DFT results

At the r2SCAN level, InGaZnO4 (space group R3m) doped with 1.4×10²¹ cm⁻³ Ta on 11.1% of the Ga sites (layered Ga/Zn ordering, periodically repeated neutral impurities of C_s symmetry, r2SCAN lattice of the pure host crystal, spin-orbit coupling not included) (remark: not checked against measurements; another form is close in energy, and other methods may prefer it) shows a valence-band shift ΔE_v relative to the undoped crystal, aligned at the host cores of -0.107 eV, an unfolded spectral weight of the valence band maximum of 91 %, a Ta-projected weight of the valence-band edge of 0.2 %, a change in CBM energy due to doping, with the host atom cores as reference of -0.032 eV, a spectral weight retained by the conduction band edge of 98 % and a fraction of the conduction band edge state on tantalum of 1.1 %.

At the LAK on r2SCAN geometries level, cubic SrTiO3 (Pm-3m) with Ta on 12.5% of the Ti sites (2.1×10²¹ cm⁻³) (periodic array of neutral dopants, at the undoped r2SCAN lattice, no spin-orbit coupling) (remark: not checked against measurements; forms that distort the whole host were lower) shows a valence-band shift ΔE_v relative to the undoped crystal, aligned at the host cores of -0.183 eV, an unfolded spectral weight of the valence band maximum of 99 %, a Ta-projected weight of the valence-band edge of 0.0 %, a change in CBM energy due to doping, with the host atom cores as reference of 0.078 eV, a spectral weight retained by the conduction band edge of 98 % and a fraction of the conduction band edge state on tantalum of 8.9 %.

At the TASK on r2SCAN geometries level, heavily doped InSb (F-43m) with 1.56% substitution of In by Si ([Si] = 2.3×10²⁰ cm⁻³) (periodic dopant array, charge state q = 0, cell fixed to the undoped r2SCAN+rVV10 lattice, no SOC) (remark: not checked against measurements) shows a valence-band shift ΔE_v relative to the undoped crystal, aligned at the host cores of -0.024 eV, an unfolded spectral weight of the valence band maximum of 99 %, a Si-projected weight of the valence-band edge of 0.1 %, a change in CBM energy due to doping, with the host atom cores as reference of -0.095 eV, a spectral weight retained by the conduction band edge of 93 % and a fraction of the conduction band edge state on silicon of 2.1 %.

According to LAK on r2SCAN geometries, InGaZnO4 (R3m) with Sc on 6.25% of the Zn sites (7.7×10²⁰ cm⁻³) (crystal with Ga and Zn in separate layers, periodic array of neutral dopants, at the undoped r2SCAN lattice, no spin-orbit coupling) (remark: not checked against measurements) has a valence-band shift ΔE_v relative to the undoped crystal, aligned at the host cores of -0.072 eV, an unfolded spectral weight of the valence band maximum of 86 %, a Sc-projected weight of the valence-band edge of 0.3 %, a change in CBM energy due to doping, with the host atom cores as reference of 0.012 eV, a spectral weight retained by the conduction band edge of 99 % and a fraction of the conduction band edge state on scandium of 0.4 %.

According to TASK on r2SCAN geometries, the F-43m phase of GaSb with Si-for-Ga substitution at 6.25% of the Ga positions (doping level 1.1×10²¹ cm⁻³) (periodic dopant array, charge state q = 0, cell fixed to the undoped r2SCAN+rVV10 lattice, no SOC) (remark: not checked against measurements) has a valence-band shift ΔE_v relative to the undoped crystal, aligned at the host cores of -0.100 eV, an unfolded spectral weight of the valence band maximum of 98 %, a Si-projected weight of the valence-band edge of 0.7 %, a change in CBM energy due to doping, with the host atom cores as reference of -0.180 eV, a spectral weight retained by the conduction band edge of 94 % and a fraction of the conduction band edge state on silicon of 4.8 %.

At the LAK on r2SCAN geometries level, ZnO (space group P6_3mc) doped with 8.8×10²⁰ cm⁻³ of Ce replacing 2.08% of the Zn atoms (neutral dopants repeated periodically, r2SCAN lattice constants of the undoped host, site symmetry m (C_s), SOC neglected) (remark: not checked against measurements; another form is close in energy, and other methods may prefer it; the relaxation didn't fully converge) shows a valence-band shift ΔE_v relative to the undoped crystal, aligned at the host cores of -0.010 eV, an unfolded spectral weight of the valence band maximum of 92 %, a Ce-projected weight of the valence-band edge of 0.1 %, a minority-minus-majority spin splitting of the valence band maximum (VBM) of 0.000 eV, a change in CBM energy due to doping, with the host atom cores as reference of 0.050 eV and a spectral weight retained by the conduction band edge of 95 %.

According to LAK on r2SCAN geometries, the F-43m phase of BP with Se-for-P substitution at 6.25% of the P positions (doping level 2.7×10²¹ cm⁻³) (periodic dopants in charge state q = 0, undoped lattice parameters from r2SCAN, w/o SOC) (remark: not checked against measurements) has a valence-band shift ΔE_v relative to the undoped crystal, aligned at the host cores of -0.141 eV, an unfolded spectral weight of the valence band maximum of 99 %, a Se-projected weight of the valence-band edge of 2.9 %, a change in CBM energy due to doping, with the host atom cores as reference of -0.166 eV, a spectral weight retained by the conduction band edge of 97 % and a fraction of the conduction band edge state on selenium of 6.4 %.

According to r2SCAN, MgZnO2 (space group 26, Pmc2₁) with an Hf concentration of 6.6×10²⁰ cm⁻³ on Zn sites (3.12% of them) (non-SOC calculation, ordered alloy host at its undoped r2SCAN lattice constants, periodic neutral impurity array) (remark: not checked against measurements) has a valence-band shift ΔE_v relative to the undoped crystal, aligned at the host cores of -0.017 eV, an unfolded spectral weight of the valence band maximum of 90 % and a Hf-projected weight of the valence-band edge of 0.0 %.

According to r2SCAN, heavily doped InSb (F-43m) with 6.25% substitution of Sb by Ge ([Ge] = 9.0×10²⁰ cm⁻³) (periodic dopant array, charge state q = 0, cell fixed to the undoped r2SCAN+rVV10 lattice, no SOC) (remark: not checked against measurements) has a valence-band shift ΔE_v relative to the undoped crystal, aligned at the host cores of 0.096 eV, an unfolded spectral weight of the valence band maximum of 99 %, a Ge-projected weight of the valence-band edge of 4.6 %, a change in CBM energy due to doping, with the host atom cores as reference of 0.036 eV, a spectral weight retained by the conduction band edge of 100 % and a fraction of the conduction band edge state on germanium of 3.0 %.

According to TASK on r2SCAN geometries, diamond-structure Ge (Fd-3m) in which V replaces 0.781% of the atoms (N_V = 3.4×10²⁰ cm⁻³) (periodically repeated neutral dopants, lattice constants fixed at the undoped r2SCAN values, no SOC, L-point conduction band edge) (remark: not checked against measurements) has a valence-band shift ΔE_v relative to the undoped crystal, aligned at the host cores of -0.038 eV, an unfolded spectral weight of the valence band maximum of 90 %, a V-projected weight of the valence-band edge of 4.6 %, a minority-minus-majority spin splitting of the valence band maximum (VBM) of 0.098 eV, a change in CBM energy due to doping, with the host atom cores as reference of 0.043 eV and a spectral weight retained by the conduction band edge of 94 %.

According to LAK on r2SCAN geometries, Ge-doped ZnO (P63mc, 2.78% of Zn sites substituted, 1.2×10²¹ cm⁻³) (without spin-orbit coupling, r2SCAN cell size and shape kept as before doping, periodically spaced neutral dopants, local point group 3m) (remark: not checked against measurements; another form is close in energy, and other methods may prefer it) has a valence-band shift ΔE_v relative to the undoped crystal, aligned at the host cores of -0.018 eV, an unfolded spectral weight of the valence band maximum of 86 %, a Ge-projected weight of the valence-band edge of 0.0 %, a change in CBM energy due to doping, with the host atom cores as reference of -0.196 eV, a spectral weight retained by the conduction band edge of 95 % and a fraction of the conduction band edge state on germanium of 3.9 %.

According to TASK on r2SCAN geometries, rutile GeO2 (P42/mnm) containing 7.5×10²⁰ cm⁻³ substitutional Sn on Ge sites (2.08% site fraction) (periodic dopants in charge state q = 0, undoped lattice parameters from r2SCAN, w/o SOC) (remark: not checked against measurements) has a valence-band shift ΔE_v relative to the undoped crystal, aligned at the host cores of -0.008 eV, an unfolded spectral weight of the valence band maximum of 99 %, a Sn-projected weight of the valence-band edge of 0.0 %, a change in CBM energy due to doping, with the host atom cores as reference of 0.042 eV, a spectral weight retained by the conduction band edge of 100 % and a fraction of the conduction band edge state on tin of 1.0 %.

At the LAK on r2SCAN geometries level, cubic BN (F-43m) with Ge on 3.12% of the B sites (2.7×10²¹ cm⁻³) (periodic array of neutral dopants, at the undoped r2SCAN lattice, no spin-orbit coupling) (remark: not checked against measurements) shows a valence-band shift ΔE_v relative to the undoped crystal, aligned at the host cores of -0.071 eV, an unfolded spectral weight of the valence band maximum of 98 %, a Ge-projected weight of the valence-band edge of 0.9 %, a change in CBM energy due to doping, with the host atom cores as reference of -0.266 eV, a spectral weight retained by the conduction band edge of 98 % and a fraction of the conduction band edge state on germanium of 9.7 %.

According to HSE06 on r2SCAN geometries, heavily doped InSb (F-43m) with 3.12% substitution of In by Be ([Be] = 4.5×10²⁰ cm⁻³) (periodic dopant array, charge state q = 0, cell fixed to the undoped r2SCAN+rVV10 lattice, no SOC) (remark: not checked against measurements) has a valence-band shift ΔE_v relative to the undoped crystal, aligned at the host cores of 0.046 eV, an unfolded spectral weight of the valence band maximum of 98 %, a Be-projected weight of the valence-band edge of 0.3 %, a change in CBM energy due to doping, with the host atom cores as reference of 0.057 eV, a spectral weight retained by the conduction band edge of 99 % and a fraction of the conduction band edge state on beryllium of 1.0 %.

According to r2SCAN, Zn2SnO4 (P4122) with 25% of the Sn sites occupied by W (3.1×10²¹ cm⁻³) (periodic dopants in charge state q = 0, undoped lattice parameters from r2SCAN, w/o SOC) (remark: not checked against measurements; dopant states pin the Fermi level, so the carrier count is an estimate) has a valence-band shift ΔE_v relative to the undoped crystal, aligned at the host cores of -0.046 eV, an unfolded spectral weight of the valence band maximum of 96 %, a W-projected weight of the valence-band edge of 0.4 %, a minority-minus-majority spin splitting of the valence band maximum (VBM) of 0.025 eV, a change in CBM energy due to doping, with the host atom cores as reference of 0.203 eV and a spectral weight retained by the conduction band edge of 75 %.

According to r2SCAN, Be-substituted Si (Fd-3m, dopant site fraction 3.12%, dopant density 1.5×10²¹ cm⁻³) (periodic dopants in charge state q = 0, undoped lattice parameters from r2SCAN, w/o SOC) (remark: not checked against measurements) has a valence-band shift ΔE_v relative to the undoped crystal, aligned at the host cores of 0.332 eV, an unfolded spectral weight of the valence band maximum of 91 %, a Be-projected weight of the valence-band edge of 7.0 %, a change in CBM energy due to doping, with the host atom cores as reference of 0.190 eV, a spectral weight retained by the conduction band edge of 98 % and a fraction of the conduction band edge state on beryllium of 1.1 %.

According to TASK on r2SCAN geometries, heavily doped BAs (F-43m) with 1.56% substitution of B by C ([C] = 5.7×10²⁰ cm⁻³) (periodic dopants in charge state q = 0, undoped lattice parameters from r2SCAN, w/o SOC) (remark: not checked against measurements; its carriers are neither clearly free nor bound) has a valence-band shift ΔE_v relative to the undoped crystal, aligned at the host cores of -0.035 eV, an unfolded spectral weight of the valence band maximum of 99 %, a C-projected weight of the valence-band edge of 0.7 %, a change in CBM energy due to doping, with the host atom cores as reference of -0.093 eV, a spectral weight retained by the conduction band edge of 90 % and a fraction of the conduction band edge state on carbon of 5.3 %.

According to r2SCAN, InSb (F-43m) with S on 1.56% of the Sb sites (2.3×10²⁰ cm⁻³) (periodic array of neutral dopants, at the undoped r2SCAN+rVV10 lattice, no spin-orbit coupling) (remark: not checked against measurements) has a valence-band shift ΔE_v relative to the undoped crystal, aligned at the host cores of -0.032 eV, an unfolded spectral weight of the valence band maximum of 97 %, a S-projected weight of the valence-band edge of 0.4 %, a change in CBM energy due to doping, with the host atom cores as reference of -0.133 eV, a spectral weight retained by the conduction band edge of 88 % and a fraction of the conduction band edge state on sulfur of 1.4 %.

According to LAK on r2SCAN geometries, InGaZnO4 (space group R3m) doped with 1.4×10²¹ cm⁻³ Pb on 11.1% of the Ga sites (Ga/Zn layer-ordered crystal, periodic neutral dopants, pristine r2SCAN cell, no SOC) (remark: not checked against measurements; its carriers are neither clearly free nor bound) has a valence-band shift ΔE_v relative to the undoped crystal, aligned at the host cores of 0.017 eV, an unfolded spectral weight of the valence band maximum of 95 %, a Pb-projected weight of the valence-band edge of 0.1 % and a minority-minus-majority spin splitting of the valence band maximum (VBM) of 0.017 eV.

At the HSE06 on r2SCAN geometries level, Sn-doped GaN (P63mc, 2.78% of N sites substituted, 1.2×10²¹ cm⁻³) (periodic dopants in charge state q = 0, undoped lattice parameters from r2SCAN, w/o SOC) (remark: not checked against measurements) shows a valence-band shift ΔE_v relative to the undoped crystal, aligned at the host cores of -0.117 eV, an unfolded spectral weight of the valence band maximum of 80 %, a Sn-projected weight of the valence-band edge of 0.6 %, a minority-minus-majority spin splitting of the valence band maximum (VBM) of 0.012 eV, a change in CBM energy due to doping, with the host atom cores as reference of 0.062 eV and a spectral weight retained by the conduction band edge of 91 %.

According to TASK on r2SCAN+rVV10 geometries, Se-site-doped 2H-WSe2 (P63/mmc) with an atomic ratio Te/(Se + Te) of 2.08% (6.7×10²⁰ cm⁻³) (bulk layered compound, periodic impurities in the neutral charge state, lattice vectors from r2SCAN+rVV10 before doping, SOC off) (remark: not checked against measurements) has a valence-band shift ΔE_v relative to the undoped crystal, aligned at the host cores of 0.003 eV, an unfolded spectral weight of the valence band maximum of 100 %, a Te-projected weight of the valence-band edge of 0.6 %, a change in CBM energy due to doping, with the host atom cores as reference of -0.016 eV, a spectral weight retained by the conduction band edge of 99 % and a fraction of the conduction band edge state on tellurium of 1.3 %.

At the r2SCAN level, ZnO (space group P6_3mc) doped with 5.9×10²⁰ cm⁻³ of Sc replacing 1.39% of the Zn atoms (periodic dopants in charge state q = 0, undoped lattice parameters from r2SCAN, w/o SOC) (remark: not checked against measurements) shows a valence-band shift ΔE_v relative to the undoped crystal, aligned at the host cores of -0.022 eV, an unfolded spectral weight of the valence band maximum of 96 %, a Sc-projected weight of the valence-band edge of 0.1 %, a change in CBM energy due to doping, with the host atom cores as reference of 0.007 eV, a spectral weight retained by the conduction band edge of 99 % and a fraction of the conduction band edge state on scandium of 0.6 %.

According to r2SCAN, heavily doped SiGe (F-43m) with 0.926% substitution of Ge by N ([N] = 2.2×10²⁰ cm⁻³) (ordered alloy, periodic dopants (q = 0, site sym. 3m), undoped r2SCAN cell, w/o SOC) (remark: not checked against measurements) has a valence-band shift ΔE_v relative to the undoped crystal, aligned at the host cores of -0.014 eV, an unfolded spectral weight of the valence band maximum of 95 %, a N-projected weight of the valence-band edge of 0.5 %, a minority-minus-majority spin splitting of the valence band maximum (VBM) of -0.011 eV, a change in CBM energy due to doping, with the host atom cores as reference of -0.013 eV and a spectral weight retained by the conduction band edge of 73 %.

According to HSE06 on r2SCAN geometries, 4H-SiC:Ti (P63mc, [Ti] = 1.3×10²¹ cm⁻³, 2.78% of C sites) (periodic neutral impurity centers of C_1h symmetry, pseudo-cubic site with a first shell of 4 Si, pristine r2SCAN lattice vectors, non-SOC calculation) (remark: not checked against measurements) has a valence-band shift ΔE_v relative to the undoped crystal, aligned at the host cores of -0.156 eV, an unfolded spectral weight of the valence band maximum of 82 %, a Ti-projected weight of the valence-band edge of 2.0 %, a change in CBM energy due to doping, with the host atom cores as reference of -0.010 eV, a spectral weight retained by the conduction band edge of 55 % and a fraction of the conduction band edge state on titanium of 23 %.